Task: estimate the optB88-vdW result for a neutral O vacancy in Mg2Sc6CO in Fm-3m (40-atom cell, from the pure elements) (remark: doubtful: it includes the strain energy of another functional's geometry).
Answer: defect formation energy 7.03 eV

Q: What does HSE03 give for Ti2VO6 in P42/mnm (remark: doubtful)?
A: The calculated widest gap near the Fermi level is 1.943 eV.

Q: What does DFT-PBEsol give for VMoNi12Ga2 in I4/mmm?
A: The density of states within about 0.4 eV of the Fermi level is 0.762 states/eV per atom.

Q: What does DFT (LDA) give for a neutral Te vacancy (site 3 of 3) in ordered PbSe0.375Te0.625 in Pmm2 (32-atom cell, from the pure elements) (remark: doubtful: it includes the strain energy of another functional's geometry)?
A: The defect formation energy is 2.45 eV.

Q: What does r²SCAN+D3(BJ) give for O-site Cl in Ba2MgB2O6 in R-3m (1 in 24)?
A: The substitution energy is 5.07 eV.

Q: What does r²SCAN+SOC give for Ta-site Nb in TaSi3C4 in Amm2 (1 in 4)?
A: The density of states within about 0.4 eV of the Fermi level is 0.258 states/eV per atom.

Task: estimate the PET-OMat-S (machine-learned potential) result for a (100)-oriented surface of LaIr2Al2 in P4/nmm (6.4 Å film).
Answer: surface energy 1.40 J/m²

Q: What does EV93 give for a (110) film of Sr2CaMg3 (about 9 Å thick (on the ordered crystal's own axes))?
A: The density of states within about 0.2 eV of the Fermi level is 1.014 states/eV per atom.

Q: What does DFT-r2SCAN give for a neutral Nb vacancy in half-Heusler NbIrGe in F-43m (24-atom cell, from the pure elements)?
A: The defect formation energy is 4.74 eV.

Q: What does TASK give for NaAlPH in P6_3mc?
A: The calculated widest gap near the Fermi level is 3.592 eV and the calculated gap between filled and empty levels is 3.592 eV.

Task: estimate the DFT (LDA) result for a (110)-oriented surface of RhCoZnAl in F-43m (4.1 Å film).
Answer: density of states within about 0.2 eV of the Fermi level 1.445 states/eV per atom, spin polarisation near the Fermi level -66.71 % and largest spin moment on one atom 1.074 μB

Task: estimate the MACE-MPA-0+D3(BJ) (machine-learned potential) result for Se-site I (next to 1 Cd and 3 Zn) in ordered Cd0.6Zn0.4S0.4Se0.6 in Cm (1 in 9).
Answer: substitution energy 0.43 eV